| Compound | Symmetry | Theory | Volume [Å³/atom] |
|---|---|---|---|
| Cs2MgCdBr6 | R-3m, #166 | r2SCAN+rVV10 | 32.5 |
| La2ZrRh4As3 | P-4m2, #115 | r²SCAN | 19.2 |
| Mn2Pu3N6 | I4/mmm, #139 | r²SCAN | 12.1 |
| Cu4TiTe4 | I-42m | r²SCAN | 23.8 |
| NaCdZn2F8 | I-4, #82 | r²SCAN | 12.3 |
| DyCo2B2 | I4/mmm, #139 | r²SCAN | 11.6 |
| Fe3Zn4 | P63/m, #176 | r²SCAN | 12.8 |
| Hf2SeS2 | Immm, #71 | r²SCAN | 20.8 |